First-principles data

Task: estimate the DLPNO-CCSD(T)/CBS//B3LYP-D4 plus ωB97M-V/SMD solvation result for the aqueous reaction S(O)2(OH)(OOH) + Si2H6 → H2SO4 + SiH3(OSiH3) (undissociated molecules at 1 mol/L in pure water, no explicit solvent) (remark: checked against only a few measurements).
Answer: ΔG of reaction (25 °C) -531.9 kJ mol⁻¹

Task: estimate the r2SCAN-D4/SMD//B3LYP-D4 result for the aqueous reaction HCl + Ge(OH)(GeH3)3 → H2O + GeCl(GeH3)3 (undissociated molecules at 1 mol/L in pure water, no explicit solvent) (remark: checked against only a few measurements).
Answer: ΔG of reaction (25 °C) -58.6 kJ mol⁻¹

Task: estimate the DLPNO-CCSD(T)/CBS//B3LYP-D4 plus ωB97M-V/SMD solvation result for SiF$_{3}$(NH$_{2}$) + H$_{3}$PO$_{4}$ → NH$_{3}$ + SiF$_{3}$(OP(O)(OH)$_{2}$) in aqueous solution (undissociated molecules at 1 mol/L in pure water, no explicit solvent) (remark: checked against only a few measurements).
Answer: ΔG of reaction (25 °C) -10.6 kJ mol⁻¹

Q: What does ωB97M-V/C-PCM//B3LYP-D4 give for the aqueous reaction with reactants H$_{2}$O and Si(OH)$_{3}$(OSiF$_{3}$) and products SiF$_{3}$(OH) and Si(OH)$_{4}$ (undissociated molecules at 1 mol/L in pure water, no explicit solvent) (remark: checked against only a few measurements)?
A: The ΔG of reaction (25 °C) is 0.6 kJ mol⁻¹.